paramontroseite VO2, +1% [001] uniaxial strain by DFT (PBEsol) → density of states within about 0.4 eV of the Fermi level 0.512 states/eV per atom, spin polarisation near the Fermi level 86.32 %, largest spin moment on one atom 0.773 μB, energy relative to the unstrained cell 0.283 meV/atom, uniaxial stress, positive in tension 0.803 GPa
Ag3FeC6N6 (space group #162) by WC → density of states within about 0.4 eV of the Fermi level 0.376 states/eV per atom, spin polarisation near the Fermi level -54.81 %, largest spin moment on one atom 0.690 μB
Zr8C4O (space group P-4m2) by DFT (r2SCAN) → density of states within about 0.4 eV of the Fermi level 0.476 states/eV per atom
ordered PdSe0.875S0.125 (space group #1), P = 3 GPa by DFT (PBEsol) (remark: doubtful: the average over energy may be far from the value at the Fermi level itself, and can even change the other way) → density of states within about 0.4 eV of the Fermi level 0.340 states/eV per atom
Al3Co2Fe2Si (space group #123), P4/mmm ordering, 17% unlike pairs by N12 → density of states within about 0.4 eV of the Fermi level 0.822 states/eV per atom, spin polarisation near the Fermi level -25.39 %, largest spin moment on one atom 0.359 μB
Ga6N3As2Sb (space group #8) by optB88-vdW → density of states within about 0.4 eV of the Fermi level 0.081 states/eV per atom
ordered WPtS1.5Se2.5 (space group #6) by SCAN → density of states within about 0.4 eV of the Fermi level 0.193 states/eV per atom
FeMnNbSc (space group #129) by DFT (PBEsol) → density of states within about 0.4 eV of the Fermi level 0.972 states/eV per atom, spin polarisation near the Fermi level -18.81 %, largest spin moment on one atom 0.288 μB, energy relative to the F-43m order -26.57 meV/atom